Simulation summary

zinc-blende silicon carbide / GGA-PBEsol / energy relative to the R3m phase 1.12 meV atom⁻¹